Calculations on TiNiGe in #189 ((10-10) biaxial strain, ε = +0.8%) with optPBE-vdW yield a volume of 14.3 Å³/atom.
With PET-OMat-S (machine-learned potential), we obtain for B5P2NSb2 in #160 a formation energy of 0.31 eV/atom.
Calculations on Ge2ZnO3 in P21/m with r2SCAN+rVV10 yield a formation energy of -1.21 eV/atom.
With r2SCAN+SOC, we obtain for HfCrRuAl in F-43m (remark: doubtful: the gap is so narrow that the bands may be inverted) a mean electron effective mass of 0.40 m_e.
With CAM-B3LYP, we obtain for K4TlInCl6 in C2/m (+1.5% biaxial strain in the (010) plane) a computed band gap of 7.05 eV.
Calculations on NpBr4 in #141 ((100) biaxial strain, ε = +0.75%) with PBEsol yield a net magnetic moment of 0.60 μB/atom.
With PBEsol, we obtain for KBe2F5 in #5 (+0.5% [001] uniaxial strain) an energy relative to the unstrained cell of -0.034 meV/atom and a uniaxial stress, positive in tension of 0.101 GPa.
With HSE06, we obtain for Cd4ZnSe5 in I-4 (-1.2% biaxial strain in the (001) plane) a mean electron effective mass of 0.11 m_e.
With HSE06, we obtain for chalcopyrite ZnSnAs2 (+2.4% strain along the [110] axis, no transverse cell relaxation) a computed band gap of 0.52 eV. Experimentally, unstrained ZnSnAs2 (I-42d) has a band gap of 0.7 eV.
Calculations on Co2PdSi2 in #127 ((100) biaxial strain, ε = -1.2%) with r²SCAN yield a volume of 11.4 Å³/atom.
Calculations on TiPtNi2Al4 in #160 with EAM (force field) yield a lowest optical phonon at the zone centre (negative if imaginary) of 40.45 cm⁻¹.
Calculations on Co6LiZnGa4 in #139 ((100) biaxial strain, ε = +0.5%) with SevenNet-l3i5 (machine-learned potential) yield an energy relative to the unstrained cell of 0.489 meV/atom and a mean in-plane stress, positive in tension of 1.291 GPa.